Simulation summary

SrMgHfTiO₆ (#25) was studied in rVV10 (remark: doubtful: it includes the strain energy of another functional's geometry), where its ΔH_mix relative to Sr₂HfTiO₆ (P4mm) and Mg₂HfTiO₆ (P4mm) equals -6.600 meV per atom.